{"compound": "hexagonal AlAuNb", "space_group": "P-6m2", "method": "PBEsol+DMFT", "largest lasting moment of a d shell in the paramagnet [μB]": 0.212, "largest instantaneous moment of a d shell [μB]": 1.796, "mass enhancement of the quasiparticles": 1.174}
{"compound": "tetragonal ordered Ga₀.₆Al₀.₄Sb", "space_group": "I-4m2", "experiment": "Ga0.6Al0.4Sb (alloy, F-43m): band gap 1.16 eV (300 K, cast ingot, p-type 8.6e17 to 2.8e18 cm-3, optical)", "method": "r2SCAN", "theoretical smallest direct gap [eV]": 0.815}